At the ωB97M-V/SMD//B3LYP-D4 with no outer waters level, aqueous [NbO(C2H3O2)(OH)2(H2O)] (distorted octahedral, singlet, ligand bound by 2 carboxyl O; ligand, in any protonation state: acetate) shows a partial charge on Nb from IAO population analysis of 1.84 e, an intrinsic atomic orbital charge on the acetate ligand of -0.51 e, a mean q_IAO per OH ligand of -0.39 e, an intrinsic atomic orbital (IAO) partial charge of the oxo ligand of -0.66 e, an IAO charge on the water ligand of 0.12 e and a partial charge on the most positive H atom from intrinsic atomic orbital analysis of 0.433 e.
According to ωB97M-V/SMD//B3LYP-D4 with no outer waters, aqueous [NbOF2(OH)3]²⁻ (octahedral, singlet) has a partial charge on Nb from IAO population analysis of 1.85 e, an IAO atomic charge averaged over the F ligands of -0.70 e, an intrinsic atomic orbital (IAO) partial charge of the oxo ligand of -0.81 e, a mean q_IAO per OH ligand of -0.55 e and a partial charge on the most positive H atom from intrinsic atomic orbital analysis of 0.381 e.